polar o-phase (Pca21) Hf0.5Zr0.5O2 (111) film with 5 layers of metal ions and vacuum on both sides, polarization along c, alternating Hf and Zr planes, 1 O per 45 Å² cell on each surface replaced by 2 Cl each
functional: r²SCAN+rVV10
remark: not checked against measurements
parent-crystal ΔE vs. bulk monoclinic (P21/c): 38.7 meV per cation

free-standing (110) slab of cubic (Fm-3m) ZrO2 with 8 cation layers, adsorbate-free
functional: r²SCAN+rVV10
remark: not checked against measurements
parent-crystal ΔE vs. bulk monoclinic (P21/c): 138.1 meV per cation

unsupported 2-cation-layer HfO2 (001) slab cleaved from the centrosymmetric orthorhombic Pbcn phase, hkl relative to a 4.9 Å × 5.7 Å × 5.2 Å cell, unpassivated
functional: PBEsol on r²SCAN+rVV10 geometries
remark: not checked against measurements
parent-crystal ΔE vs. bulk monoclinic (P21/c): 133.1 meV per cation